Computed values

Task: estimate the RPBE//rev-vdW-DF2 result for CH₃CCHCCH₃ on Al-terminated θ-CuAl₂(001) (remark: the same calculation in rev-vdW-DF2 missed its lab check).
Answer: E_f (vs. CH₄(g), H₂(g)) 5.62 eV

Q: What does HSE06 (relaxed in HSE06) give for substitutional F at the O site in amorphous InGaZnO₄ quenched at 3 K/ps (O site, pre-defect bonds to Ga of 1.89/1.89/1.92 Å, E_F = E_C, vs. ½F₂ and ½O₂) (remark: a learned potential made the glass; not checked against measurements; one site in one model; includes a lasting rearrangement of the glass)?
A: The formation energy of the defect in the +1 charge state is -1.00 eV and the formation energy of the defect in the -1 charge state is 0.24 eV.

Task: estimate the HSE06 result for F at an interstitial site in amorphous In-Ga-Zn oxide (In:Ga:Zn = 5:1:6 at. ratio) (fluoride site at q = -1, F–Zn bond lengths 2.06 and 2.10 Å, Fermi level at the CBM, referenced to ½F₂) (remark: a learned potential made the glass; not checked against measurements; one site in one model).
Answer: formation energy of the defect in the -1 charge state -2.79 eV

Task: estimate the r2SCAN+rVV10//rev-vdW-DF2 result for Sc(CH3C(CH2)CH3)Cp2 adsorbed on Al/Sc-terminated Al3Sc(111) (remark: the same calculation in rev-vdW-DF2 missed its lab check; some starts fell apart, so it may be short-lived).
Answer: formation energy, ΔE_form, using solid Sc, CH₄ gas and H₂ gas as references 12.86 eV

Q: What does DD-PBE0 give for F on O's site in amorphous In-Ga-Zn oxide (In:Ga:Zn = 2:3:1) (at an O site originally bonded to Ga at 1.87 Å, Ga at 1.93 Å, In at 2.18 Å, Fermi level at the conduction band minimum, against ½F2 and ½O2) (remark: a learned potential made the glass; not checked against measurements; one site in one model)?
A: The formation energy of the defect in the +1 charge state is -0.42 eV and the formation energy of the defect in the -1 charge state is 1.38 eV.

Task: estimate the rev-vdW-DF2 result for MoCl adsorbed on Si-terminated tetragonal MoSi2(112) precovered with 7.3 Si per nm² (1.24 nm² cell) (remark: this method missed its lab check on clean surfaces; the surface itself rearranges; the layer rearranges into a higher form than its reference, and a lower one may exist; the search may have missed a lower arrangement of the layer).
Answer: formation energy, ΔE_form, using solid Mo, HCl gas and H₂ gas as references -1.53 eV and change in E_ads with respect to the pristine surface (positive = less strongly bound) -0.11 eV

Q: What does r2SCAN give for interstitial Cl in amorphous In-Ga-Zn oxide (In:Ga:Zn = 3:1:1) (mean over sites, Fermi level at the conduction band minimum, against ½Cl2) (remark: a learned potential made the glass; not checked against measurements)?
A: The formation energy of the defect in the -1 charge state is -0.59 eV.

Q: What does r2SCAN+rVV10//rev-vdW-DF2 give for Mo(CH₃)Cl* on Mo(110) (remark: the same calculation in rev-vdW-DF2 missed its lab check)?
A: The energy of formation from Mo(s), CH₄(g), HCl(g) and H₂(g) is -1.17 eV.

Task: estimate the r2SCAN+rVV10//rev-vdW-DF2 result for atomic Si adsorbed on Rh(111) precovered with 10.2 Si per nm² (1.57 nm² cell) (remark: the same calculation in rev-vdW-DF2 missed its lab check on clean surfaces; the surface itself rearranges; an adsorbed state may be short-lived; the slab's lower magnetic state isn't used).
Answer: E_f (vs. SiH₄(g), H₂(g)) -0.74 eV

Task: estimate the HISS result for chlorine substituting for oxygen in amorphous indium gallium zinc oxide (In:Ga:Zn = 1:1:4) (parent site O, CN = 3: Ga 1.82 Å, Zn 1.90 Å, Zn 1.94 Å, Fermi level: CBM, references: ½Cl₂, ½O₂) (remark: a learned potential made the glass; not checked against measurements; one site in one model).
Answer: formation energy of the defect in the +1 charge state 2.06 eV and formation energy of the defect in the -1 charge state 2.19 eV

Task: estimate the HSE06 result for O-site N in amorphous Ga-Zn mixed oxide ([Ga]:[Zn] = 1:5) (O site with Zn nearest neighbors at 1.89, 1.94, 1.96 and 2.19 Å before doping, E_C − E_F = 0, energies referred to ½N₂ and ½O₂) (remark: a learned potential made the glass; not checked against measurements, and a related check on crystals missed; a single hole may be bound too weakly; one site in one model).
Answer: formation energy of the defect in the 0 charge state 4.45 eV

Q: What does rev-vdW-DF2 give for CCHNHC* on Ni(111) (remark: this method missed its lab check)?
A: The ΔE_form with CH₄, NH₃ and H₂ gases as the energy reference is 4.07 eV.